Calculated properties

[CCSD(T)//ωB97X-D3(BJ)] gas-phase dissociative electron attachment e⁻ + NiCl2(NCMe) → NiCl2⁻ + MeCN, NCMe: acetonitrile (remark: not checked against measurements): thermochemical threshold at 0 K = -2.07 eV
[r2SCAN-D4//ωB97X-D3(BJ)] gas-phase dissociative electron attachment e⁻ + MgCpCl → MgCp⁻ + Cl (remark: not checked against measurements): thermochemical threshold at 0 K = 4.10 eV
[TASK on r2SCAN+rVV10 geometries] a shorted capacitor of polar (Pca21) ZrO2 (111) between Ru(0001) electrodes, 6 cation planes thick, hcp Ru strained to fit the film, abrupt single-domain model, polarization counted from cubic fluorite, with 1/2 O removed and 1/2 F added for each outermost cation at its top interface, at the bottom electrode (remark: the same calculation in r2SCAN+rVV10 missed its lab check; includes any change in the interface's bonding): electron barrier with polarization pointing away from the electrode minus that with it pointing toward the electrode = -0.30 eV
[r2SCAN-D4/SMD//B3LYP-D4] HF2⁻-induced splitting of SiF3-OSi(OH)3 (SiO2 model cluster) at its Si–O bond under aqueous conditions, no further explicit waters, etchant at 1 mol/L, associative path (remark: this method missed its lab check; with so few waters the separated reactants lie too high, so the etchant seems too reactive): ΔG of the reactant complex vs. separated reactants (25 °C) = -16.3 kJ mol⁻¹, G(TS1) − G(separated reactants) for Si–F bond formation with H transfer at 25 °C = -6.0 kJ mol⁻¹, ΔG of the first intermediate (adduct) vs. separated reactants at 25 °C = -31.8 kJ mol⁻¹, free energy of the second transition state (Si–F bond formation and hydrogen transfer) with respect to the isolated reactants at 25 °C = 17.9 kJ mol⁻¹, Gibbs energy ΔG of the 2nd intermediate (addition complex) relative to the infinitely separated reactants at 25 °C = -50.0 kJ mol⁻¹, ΔG‡ for Si-O bond cleavage via TS3 measured from the separated reactants at 25 °C = -43.6 kJ mol⁻¹
[r2SCAN] hafnium nitride (Fm-3m), bound C–vacancy pair, with the vacancy on the Hf site,, C next to 1 N, host N displaced off the lattice sites: partial charge on carbon from Bader analysis = -1.00 e, C Bader volume = 9.0 Å3
[r2SCAN molecular dynamics] (100) face of TiN with no adsorbed species, one impact of a neutral 25 eV H atom, incident along the normal, on a line that passes 1.08 Å from N at the top and 1.12 Å from Ti 0.2 Å below the top, slab at 0 K, at the moment of the greatest force on the projectile (remark: the slab is thin for this impact; one trajectory, not a mean; leaves out the loss to the electrons, which may be larger): projectile depth coordinate measured from the host's highest atom (positive into the solid) = 6.43 Å
[LAK on r2SCAN geometries] amorphous phase of In-Ga-Zn-O with 10:1:1 cation stoichiometry, O atom (neighbours In at 2.08 Å (which has 3 O), In at 2.12 Å (5 O), In at 2.26 Å (5 O), In at 2.52 Å (6 O); 2.87 Å from the defect) at an O vacancy (charge 0; the missing O was bonded to 4 In; nearest metals In at 1.4 Å, In at 2.1 Å, In at 2.2 Å, In at 2.5 Å and In at 3.8 Å) (remark: such values missed their lab check; a learned potential made the glass; it may ionize in a larger cell; the sign means little, as η is near 1): ¹⁷O quadrupole coupling C_Q (eQV_zz/h) = 2.49 MHz, asymmetry parameter η of the electric field gradient tensor = 0.96
[rev-vdW-DF2] SiO2 (amorphous, surface OH: 4.1 nm⁻²), band of the Si-O stretch of OH bonded to Si (the lower in wavenumber of 2 such; one mode per cell) at the reacting site before the step O-H* + O-Hf(C5H5)(NMe2)2* → (O)2Hf(C5H5)(NMe2)* + HNMe2 (earlier: HfCp(NMe2)3 binds at O-H and loses NMe2 as HNMe2), 1.5 nm² cell (remark: such values missed their lab check in r2SCAN+rVV10; one small patch, and a learned potential made the glass): band position (harmonic approximation) = 895 cm⁻¹
[r2SCAN] Ni2Al3 (P-3m1), Be migration by the vacancy mechanism, on Ni's site, paired with a vacancy of Ni (remark: not checked against measurements; the whole cell distorts, so it may depend on the cell's size; an upper bound; activation energies built on it missed their lab check): E_m in the (001) plane = 2.72 eV, E_m (3D), upper bound = 2.82 eV, highest saddle-point energy for solute jumps, relative to the most stable solute–vacancy pair = 2.33 eV
[PBEsol on HSE06 geometries] alpha-alumina, complex of the O self-interstitial and Ga replacing Al, charge -1, spin 1/2, about C1 symmetry, nucleus: O with 3 Al at 1.85 to 1.98 Å and 1 O at 1.86 Å, part of the defect and with the most spin (remark: this charge is never the stable one): isotropic ¹⁷O hyperfine constant A_iso = -42.7 MHz, ¹⁷O anisotropic HFCC A_aniso (A∥ = A_iso + 2A_aniso) = -79.0 MHz, ¹⁷O C_Q = -5.28 MHz, local spin population from Voronoi analysis = 0.453 electrons
[r2SCAN on r2SCAN+rVV10 geometries] bare hexagonal La2O3(0001), surface O atom (bonded to 4 La; 0.6 Å below the adsorbate-free surface's top heavy atom) beside intact adsorbed pyridine, coverage 0.83 per nm²: initial-state Bader charge of O (no core hole) = -1.36 e
[transition-state theory on r2SCAN+rVV10] B monomer on Pt(111) (remark: this method missed its lab check on barriers; the program warned about an electronic state): single-path hopping rate in the most favourable direction at 25 °C = 11000 s⁻¹, single-path hopping rate in the most favourable direction at 100 °C = 730000 s⁻¹, single-path hopping rate in the most favourable direction at 250 °C = 8.4e+07 s⁻¹, single-path hopping rate in the most favourable direction at 400 °C = 1.2e+09 s⁻¹